First-principles data

Ir2Si2Y (No. 139) | r²SCAN with the RPA's correction | RPA-corrected average energy of a set of vacancies 2.10 eV
CaCo2Si2 (No. 139) | r²SCAN with the RPA's correction | RPA-corrected average energy of a set of vacancies 2.38 eV
TiPt5Ga (P4/mmm) | r²SCAN with the RPA's correction | RPA-corrected average energy of a set of vacancies 1.84 eV
TaPd2Pt (I4/mmm) | r²SCAN with the RPA's correction | RPA-corrected average energy of a set of vacancies 2.14 eV
NiAs-type PtSn (P63/mmc) | r²SCAN with the RPA's correction | RPA-corrected average energy of a set of vacancies 1.66 eV
V6TcRu (I4/mmm) | r²SCAN with the RPA's correction | RPA-corrected average energy of a set of vacancies 3.27 eV
L12 AgPt3 (No. 221) | r²SCAN with the RPA's correction | RPA-corrected average energy of a set of vacancies 1.25 eV
D022 Pd3Ta | r²SCAN with the RPA's correction | RPA-corrected average energy of a set of vacancies 2.01 eV
Ag3Pd (No. 139) | r²SCAN with the RPA's correction | RPA-corrected average energy of a set of vacancies 1.24 eV
CaCoNiSi2 (No. 119) | r²SCAN with the RPA's correction | RPA-corrected average energy of a set of vacancies 2.04 eV